Computed values

According to DFT-r2SCAN, the (311̄) face of monoclinic CuCd₂AlS₄ (copper cadmium aluminum sulfide) (Cm, #8) has a surface energy of 0.45 J/m².